1. NbNi2 (space group No. 63): DFT (PBEsol) formation energy from the elements -0.27 eV atom⁻¹
2. VAl2W3 (space group No. 123): DFT (PBEsol) (remark: without LO-TO splitting) ω_max(Γ) 345 cm-1
3. Mg3ZnSi2O8 (space group Cm): DFT (PBEsol) (remark: doubtful) m_h* (harmonic average over directions) 2.063 mₑ
4. Ba2Y2Ag2SeS5 (space group Cm): r2SCAN meta-GGA CBM effective mass 0.46 mₑ
5. ordered Sn0.25Si0.25Ge0.5 (space group No. 156), +1.5% uniaxial strain along [1-100]: r2SCAN meta-GGA (remark: without LO-TO splitting) ω_max(Γ) 387 cm-1
6. SrLi2SiTe4 (space group No. 121), +2.4% biaxial strain in the (001) plane: r2SCAN meta-GGA lowest zone-center optical phonon frequency (negative if imaginary) 52.65 cm-1
7. MgYIr4 (space group No. 216): HSE06 hybrid DFT V/N 17.0 A^3/atom
8. AgCuSc2Se4 (space group No. 121), +1.5% uniaxial strain along [001], other dimensions held: DFT (PBEsol) energy difference ΔE with respect to the unstrained lattice 1.114 meV atom⁻¹, tension-positive uniaxial stress 0.949 GPa
9. Fr2K3I2Br3 (space group No. 12): r2SCAN meta-GGA density 3.771 g/cm^3, mean nearest-neighbour (NN) spacing 3.391 Å, a-axis length 18.06 Å, lattice parameter b 4.971 Å, c-axis lattice parameter 12.82 Å, conventional-cell β 126.0 °
10. Zr2InN (space group R-3m): r2SCAN meta-GGA bulk resistivity at room temperature 30.8 uOhm cm
11. Cs2S2O5 (space group P1): DFT (PBEsol) (remark: doubtful) m_h* (harmonic average over directions) 7.922 mₑ
12. Rb2AcYSe4 (space group No. 10): rMGGAC (remark: doubtful) CBM effective mass 0.58 mₑ
13. Sc2In2AlN5 (space group No. 12): GAM (remark: doubtful) m_h* (harmonic average over directions) 0.668 mₑ
14. ordered Mo1.5W1.5Pt (space group No. 5): HSE06 hybrid DFT V/N 15.5 A^3/atom
15. ZrTi2N3 (space group No. 155): MACE-MPA-0 (machine-learned potential) (remark: without LO-TO splitting) ω_max(Γ) 619 cm-1
16. NiSc2S4 (space group No. 12): BEEF-vdW (remark: not the ground state) computed E_gap 0.67 eV
17. Na2Hf2O5 (space group No. 12), +1.5% uniaxial strain along [100]: DFT (PBEsol) lowest zone-center optical phonon frequency (negative if imaginary) 50.70 cm-1, average electronic part of the relative permittivity 3.047, orientationally averaged refractive index in the long-wavelength limit 1.746
18. WPt2Al (space group No. 123): HSE06 hybrid DFT electronic density of states near the Fermi level (within about 0.2 eV) 0.503 states/eV per atom, mean carrier speed at the Fermi energy 5.825 10⁵ m/s
19. Be4S3O (space group Amm2): DFT (PBEsol) CBM effective mass 0.52 mₑ
20. Sr2SnO3Se (space group No. 40): r2SCAN meta-GGA lowest zone-center optical phonon frequency (negative if imaginary) -56.68 cm-1
21. CaN6 (space group Fddd): HSE06 hybrid DFT computed min. direct gap 4.779 eV
22. Cs2CaI4 (space group No. 139): PET-MAD-S 1.6 (machine-learned potential) incompressibility 11 GPa
23. TaNb3N4O4 (space group No. 8): HSE06 hybrid DFT V/N 13.3 A^3/atom
24. Co3N (space group P6322), -1.5% biaxial strain in the (11-20) plane: PET-OMat-S (machine-learned potential) energy difference ΔE with respect to the unstrained lattice 4.328 meV atom⁻¹, mean biaxial stress (tension positive) -4.918 GPa